Calculated properties

SrTm7Ta8C16 (P-1, #2) | r2SCAN | density ρ: 11.68 g/cc | energy above the lowest-energy combination of other phases: 90 meV/atom | density of states at the Fermi level: 0.15 per eV per atom
YZr3N (Pm-3m, #221) | r2SCAN | total magnetic moment per atom: 0.0 μB/atom
Zn8Sn15SiO40 (Cm) | r2SCANh | calculated E_g (with SOC): 2.67 eV | density ρ: 6.08 g/cc | energy above the lowest-energy combination of other phases: 113 meV/atom
NaSbSe2 (R-3m) | r2SCAN | formation enthalpy: -0.7 eV/atom
HfSn15Te16 (R-3m, #166) | r2SCAN+rVV10 | average volume per atom: 31 Å3/atom
ordered PbZr0.6Ti0.4O3 (Cm, #8), N substitutional on O (N_{O}) | the study of a defect (r2SCAN, along one configuration coordinate) | total Huang-Rhys (HR) factor of the defect centre: 20.0 | room-temperature spectral width of the acceptor emission: 0.624 eV
MnAl2 (P4/mmm, #123) | r2SCAN | mean energy for a set of vacant lattice sites: 2.10 eV
Zn(SH)Br (P63mc, #186) | r2SCAN+rVV10 | density ρ: 4.01 g/cc | energy above the lowest-energy combination of other phases: 68 meV/atom | cohesive energy (E_coh): 2.76 eV/atom
Hf6Zn7 (R-3m), (0001) surface | RPBE | H adsorption energy (RPBE): -0.70 eV
Ta4CN (C2/m, #12) | r2SCAN | F adsorption energy (r2SCAN): -1.965 eV
ErCo2Si2 (I4/mmm), (103) surface, no spin | r2SCAN | surface energy per unit area: 2.0 J/m²
LiLa(CO3)2 (C2/c, #15) | HSE06 | calculated smallest direct gap: 7.03 eV | calculated E_g (with SOC): 6.95 eV
Cs2HgTe (Fm-3m, #225) | r2SCAN+rVV10 | formation enthalpy: -0.9 eV/atom
CuScS2 (P3m1, #156) | r2SCAN | density ρ: 3.96 g/cc | energy above the lowest-energy combination of other phases: -30 meV/atom | cohesive energy (E_coh): 4.95 eV/atom
MgHf5N6 (C2/m, #12) | PBEsol, for its lowest face | surface energy: 1.66 J/m² | WF: 2.13 eV
Zn15Sn16BSb32 (P-4, #81) | PBEsol | average volume per atom: 31 Å3/atom
Sr2AlSbO6 (Fm-3m, #225) | r2SCAN (remark: no self-trapped carrier was found) | E_ST (electron): 0.00 eV | self-trapping energy of a metal- or metalloid-centered electron polaron: 0.00 eV
monoclinic ZrO2 (P21/c, #14), Mo substitutional on Zr (Mo_{Zr}) | the study of a defect (r2SCAN, against HSE06's band edges) | defect formation energy (DFE) with E_F at the center of the band gap, under defect-favoring growth conditions: 0.63 eV
AgIn8 (I4/mmm, #139) | PBEsol | average volume per atom: 24 Å3/atom
CoPt3Si8 (Pm-3m) | LDA | average volume per atom: 15 Å3/atom
PrY7V8O32 (I-4, #82) | r2SCAN | average volume per atom: 12 Å3/atom
Mg2HgS3 (Fdd2) | HSE06 | calculated bandgap energy: 2.8 eV
Ni3Cu4Zn (C2/m) | r2SCAN+rVV10 | density ρ: 9.32 g/cc | energy above the lowest-energy combination of other phases: 39 meV/atom | cohesive energy (E_coh): 4.13 eV/atom | density of states at the Fermi level: 0.56 per eV per atom
Al17O21N3 (P1, #1), Co substitutional on Al (Co_{Al}) | the study of a defect (r2SCAN, along one configuration coordinate) | FWHM of the defect emission band at 300 K: 0.74 eV | total Huang-Rhys (HR) factor of the defect centre: 14.2
Y3AsTe2 (C2/m) | r2SCAN+rVV10 | bulk modulus B_0: 71 GPa
TlAsSe3 (P21) | HSE06 | calculated bandgap energy: 1.5 eV
Sc3Ni6Ge2 (Im-3m, #229) | r2SCAN | modulus of elasticity in shear: 75 GPa | Young modulus: 192 GPa
Mn2Al5 (P63/mmc, #194), (10-10) facet | r2SCAN | surface energy per unit area: 1.6 J/m²
Y2TeSe2 (Pnma, #62) | DD-r2SCANH with spin-orbit coupling | calculated bandgap energy: 1.0 eV
Mg8V5O16 (P-1, #2) | r2SCAN | modulus of elasticity in shear: 102 GPa | Young modulus: 249 GPa
Lu(SeO3)F (P21/c, #14) | HSE06 | calculated bandgap energy: 5.9 eV
Sc3BO6 (Cmc21, #36), (021) facet | r2SCAN+rVV10 | surface energy per unit area: 1.3 J/m²